Q: What does r²SCAN+rVV10 give for the etch step (*O)3Si(OSi(CH3)3) + HF(g) → (*O)2SiF(OSi(CH3)3) + *OH (HF breaking the Si-O back bond) on amorphous SiO2 bearing 2.1 trimethylsiloxy groups and 2.1 OH groups per nm² (initial d(Si-O) = 1.59, 1.61, 1.65, 1.65 Å at the reacting Si, 1.65 Å bond broken, cell area 1.45 nm²) (remark: one patch of a glass that a learned potential made; one site of one small amorphous model)?
A: The change in the cell's outward dipole (with the products adsorbed, from the surface before the step) is -0.01 e Å.

Task: estimate the r²SCAN+rVV10 result for the etch step (*Si)SiH2F + H(g) → *Si• + SiH3F(g) (H• breaking the last Si-Si back bond) on slab of Si(111) whose top-layer atoms are each capped with one H (lateral cell size: 1.15 nm²).
Answer: change in the cell's outward dipole (after the step, with any gaseous product gone, from the surface before the step) 0.06 e Å